Calculated properties

According to ωB97M-V//ωB97X-D3(BJ), gaseous AlMe(nPr) (name: methyl(propyl)aluminium) has an Al 3p character of the excess-electron orbital in the relaxed anion of 37 %, an Al 3s character of the excess-electron orbital in the relaxed anion of 33 %, a C 2p character of the excess-electron orbital in the relaxed anion of 11 %, a H 1s character of the excess-electron orbital in the relaxed anion of 6 %, a C 2s character of the excess-electron orbital in the relaxed anion of 4 % and a proportion of the added electron's orbital lying outside the occupied shells of the free atoms at the optimized anion geometry of 9 %.

At the a collision-limit estimate on CCSD(T)//PBE0-D3(BJ) level, the gas-phase reaction GaMe2(NCO) → GaMe2 + NCO (remark: not checked against measurements) shows a log10 of the upper-bound first-order rate constant (s⁻¹) in the high-pressure limit at 200 °C of -32.5, a log10 of the upper-bound first-order rate constant (s⁻¹) in the high-pressure limit at 300 °C of -23.6 and a log10 of the upper-bound first-order rate constant (s⁻¹) in the high-pressure limit at 400 °C of -17.4.

According to B2GP-PLYP-D3(BJ)//ωB97X-D3(BJ), the reaction WOBr₃(g) → WOBr₂(g) + Br(g) (remark: not checked against measurements; a ground state's spin is unsure) has a bond dissociation energy at 0 K of 3.37 eV.

At the HSE06 on r2SCAN geometries level, a Ga atom (neighbours O at 1.89, 1.92, 2.02 and 2.04 Å; nearest metal Ga at 3.08 Å; 1.86 Å from the defect) with the most spin in its sphere at an O vacancy (charge +1; the missing O was bonded to 1 In and 2 Ga; nearest metals Ga at 1.9 Å, In at 2.2 Å, Ga at 2.4 Å, Ga at 3.4 Å and Ga at 3.7 Å) in amorphous In-Ga mixed oxide with a molar In-to-Ga ratio of 1:5 (remark: a learned potential made the glass; this form is never the stable one in HSE06) shows a s-projected atomic spin population (PAW sphere) of 0.105 electrons, an α minus β p-electron population in the atom's PAW sphere of 0.085 electrons and a d component of the site-projected spin magnetisation (PAW sphere) of 0.011 electrons.

According to ωB97M-V//PBE0-D3(BJ), the gas-phase reaction BMe2(NHiPr) → BMe2(NH2) + propene (remark: not checked against measurements) has an enthalpy change of the reaction at 298 K of 69.5 kJ/mol, a free energy change ΔG for the reaction at 298 K, 1 bar of 19 kJ/mol, a free energy change ΔG for the reaction at 500 K, 1 bar of -17 kJ/mol and a free energy change ΔG for the reaction at 700 K, 1 bar of -53 kJ/mol.

At the r2SCAN on r2SCAN+rVV10 geometries level, intact adsorbed Si(nPr)(OMe)3 on amorphous SiO2 with 4.1 OH per nm² (coverage 0.69 per nm²) (remark: one small patch, and a learned potential made the glass; the surface is metastable, as it has a lower form) shows a vacuum-level shift upon adsorption (vs. the adsorbate-free surface) of -0.29 eV.

At the r2SCAN + Boltzmann transport with a constant relaxation time level, YCuP₂ (space group P4/nmm) (DFT-r2SCAN optimised crystal structure) (remark: this method missed its lab check on Hall coefficients for a constant mean free path; the mean Hall coefficient's sign depends on the scattering that is assumed; so anisotropic that a polycrystal's value can lie far from the mean; numerically unsure, as it hardly conducts in one direction) shows a low-field ordinary Hall constant at 295 K for a field applied along the a direction (positive if hole-like) of -5.89 ×10⁻¹⁰ m³/C, a low-field ordinary R_H (295 K, H ∥ c) of 0.717 ×10⁻¹⁰ m³/C and a directional mean of the ordinary Hall coefficient for ω_cτ ≪ 1 at 295 K (R_H < 0 for electrons) of -3.69 ×10⁻¹⁰ m³/C.

At the ωB97M-V//r2SCAN+rVV10 level, the reaction Hf(NMe2)4 → HfC8H24N4(H)* (in which the surface's O-H bond parts, with what it took from the surface in brackets; Hf(NMe2)4 = tetrakis(dimethylamido)hafnium) at a full inhibitor layer of pyrrole (bound by pyrrole + OH* → C4H4N* + H2O; 3.3 per nm²), less one molecule per cell, on amorphous HfO₂ film surface with an areal OH density of 6.7/nm² (1.19 nm² surface unit cell) (remark: not checked against measurements; from a constrained structure, not a true saddle; one patch of a glass that a learned potential made) shows a transition-state energy relative to the separated reactants of -1.49 eV and a shift of the transition-state energy by the inhibitor, inhibited less uninhibited surface, each at its best site of 1.15 eV.

At the DD-PBE0 level, the F_O defect in a-In-Ga-Zn-O with a cation ratio of In:Ga:Zn = 3:1:2 (at an O site with original In–O bond lengths of 2.03, 2.05 and 2.08 Å) (remark: a learned potential made the glass; not checked against measurements; one site in one model) shows a reaction energy ΔE for V_O (charge 0) + ½F₂ → filled site (charge +1) with E_F at the conduction band minimum (negative if favourable) of -3.94 eV and a reaction energy ΔE for V_O (charge +2) + ½F₂ → filled site (charge +1) with E_F at the conduction band minimum (negative if favourable) of -5.64 eV.

According to PBE0-D3(BJ)/SMD//B3LYP-D4, the cleavage of the Si–Si bond in the Si cluster model Si(SiH₃)₂(OH)-SiH₃ by aqueous HF₂⁻ (2 additional explicit H₂O, etchant at 1 mol L⁻¹, associative reaction path) (remark: this method missed its lab check) has an overall free-energy barrier ΔG‡ (25 °C, largest climb from the reactants or any earlier minimum) of 80.9 kJ/mol and a base-10 logarithm of the per-bond Eyring rate in s⁻¹ at 25 °C and an etchant concentration of 1 mol L⁻¹ of -1.4.

According to harmonic transition-state theory on RPBE//rev-vdW-DF2, the formation of tmm* and H* from CH₃C(CH₂)CH₂* on the (101̄5) surface of ruthenium (tmm: trimethylenemethane) has a log10 of the forward rate coefficient in s⁻¹ at 200 °C of 7.2, a log10 of the forward rate coefficient in s⁻¹ at 300 °C of 8.1, a log10 of the forward rate coefficient in s⁻¹ at 400 °C of 8.8 and a log10(k_rev/s⁻¹) at 300 °C, per site at unit coverages of 7.3.

According to LAK on r2SCAN geometries, a Ga atom (bonded to 4 O; 3.60 Å from the defect) at interstitial H (charge -1; as H on metal; nearest metals Zn at 1.5 Å, Ga at 2.1 Å, In at 3.3 Å, Zn at 3.4 Å and Ga at 3.5 Å) in amorphous In-Ga-Zn oxide (In:Ga:Zn = 1:2:1) (remark: such values missed their lab check; a learned potential made the glass; usually not the lowest form at this charge; includes a lasting rearrangement of the glass) has a ⁷¹Ga C_Q of -14.8 MHz.

According to ωB97M-V/C-PCM//B3LYP-D4, the aqueous cleavage of the Si-Si bond of SiH2(SiH3)-SiH3 (a cluster model of silicon) by F⁻ with NH4⁺ (3 further explicit waters, etchant at 1 mol/L, its parts already together, associative path) (remark: this method missed its lab check) has a free energy of the pre-reaction complex with respect to the isolated reactants at 25 °C of 37.5 kJ/mol, a ΔG‡(TS1) vs. separated reactants (Si–F formation, 25 °C) of 64.6 kJ/mol, a ΔG(INT1, adduct) at 25 °C relative to separated reactants of 57.0 kJ/mol, a G(INT2) − G(separated reactants) at 25 °C (bond broken, new group on the center) of 94.6 kJ/mol, a Gibbs free energy at 25 °C of the 3rd activated complex (Si-O bond making plus 2 hydrogen transfers) minus that of the isolated reactants of 104.4 kJ/mol and a Gibbs energy ΔG of the post-reactive complex relative to the reactants at infinite separation (25 °C) of -24.9 kJ/mol.

According to RPBE on rescaled r2SCAN geometries, N trapped at a vacancy in Ir (space group Fm-3m) (remark: not checked against measurements) has a log₁₀ c_v for 50% N trapping at 100 °C (c_v in vacancies per host atom) of -11.4, a log₁₀ c_v for 50% N trapping at 400 °C (c_v in vacancies per host atom) of -6.8 and a log₁₀ c_v for 50% N trapping at 800 °C (c_v in vacancies per host atom) of -4.6.

At the ωB97M-V//ωB97X-D3(BJ) level, the gas-phase dissociation SnH3Et → SnH3 + C2H5 (remark: not checked against measurements) shows a bond dissociation energy at 0 K of 2.72 eV.

According to B2GP-PLYP-D3(BJ)//ωB97X-D3(BJ), the gas-phase dissociation WF5(OiPr) → WF5 + OiPr (remark: not checked against measurements) has a bond dissociation energy at 0 K of 4.25 eV.